Simulation summary

Q: What does RPBE give for a (110)-oriented surface of L21 SnTiCo2?
A: The adsorption energy of whole NH3 in RPBE is -0.76 eV.

Task: estimate the RPBE result for the (10-10) surface of Sc2CSe (space group P63/mmc).
Answer: adsorption energy of whole NH3 in RPBE -0.74 eV

Task: estimate the RPBE result for a (131)-oriented surface of TiHf5C6 (space group C2/m).
Answer: adsorption energy of whole NH3 in RPBE -0.58 eV

Q: What does RPBE give for a (100)-oriented surface of InNi4Y (space group F-43m)?
A: The adsorption energy of whole NH3 in RPBE is -0.76 eV.